DFT results

We ran GW (G₀W₀@PBE) on Hf1 S1 Se1 (P2$_1$/m) (+1.6% [001] uniaxial strain, lateral dimensions fixed) and found that its computed direct band gap is 1.522 eV.